Simulation summary

r²SCAN run on Nb4Zr5In5N6 [P3m1] finished: shear modulus = 87 GPa, tensile modulus = 222 GPa
r²SCAN run on Co7FeSi16 [Fm-3m] finished: mass density = 5.06 g/cc, energy relative to the most stable decomposition products = 26 meV/atom, cohesive energy of the solid = 5.05 eV/atom, DOS at the Fermi level = 0.37 per eV per atom
r2SCAN+rVV10 run on TaPdBaKO6 [R3m] finished: formation energy = -2.35 eV/atom
r²SCAN run on Be2CuPt4 [I4/mmm] finished: magnetization M = 0.00 μB/atom
r²SCAN run on L21 AlVFe2, (210) surface plane, spin-paired calculation finished: γ_surf = 3.65 J/m^2
r2SCAN+U run on LiFeVO4 [Imma] finished: magnetization M = 0.00 μB/atom
r²SCAN run on Re2NbTa2 [I4/mmm] finished: formation energy = -0.40 eV/atom
r²SCAN run on TaThN3 [R-3c] finished: magnetization M = 0.00 μB/atom